Calculated properties

At the r2SCAN+U level, Mn3Fe8O16 (P2) shows a D_calc of 4.87 g/cc and an energy relative to the most stable decomposition products of 46 meV/atom.
At the r2SCAN+rVV10 level, HgGe2Bi2 (Pm) shows a D_calc of 8.71 g/cc, an energy relative to the most stable decomposition products of 41 meV/atom, an atomization energy per atom of 2.75 eV per atom and a total density of states (TDOS) at EF of 0.12 per eV per atom.